Calculated properties

With RPBE, we obtain for Au₅CuSn₆ (R3̄, #148) a density of states within about 0.4 eV of the Fermi level of 0.356 states/eV per atom.
With DFT (PBE), we obtain for PtNiCu₆ (P4/mmm, #123) (remark: doubtful) a density of states within about 0.4 eV of the Fermi level of 0.520 states/eV per atom.
With LDA (VWN), we obtain for a Bi_Te center (site 2 of 4) in ordered Zr₀.₅Ti₀.₅PtTe₄ (P2/m, #10) (12.5% Bi) a density of states within about 0.4 eV of the Fermi level of 0.507 states/eV per atom.
With WC, we obtain for In substituting for Sn in NbSnS2 (P63/mmc) (1 in 8) a density of states within about 0.4 eV of the Fermi level of 0.380 states/eV per atom.